Computed values

At the r²SCAN+rVV10 level, P6/mmm LaZn5(0001) on P42/mnm MgSb2O6(101), fit 2 (remark: this method failed a lab check: work of separation) shows an interface separation energy of 2.86 J/m^2. At the r²SCAN+rVV10 level, B1 NdS (100) on top of tetragonal Ba₂HfS₄ (001) shows a shortest interatomic distance across the interface of 2.79 Å and an interface dipole of -0.225 eV.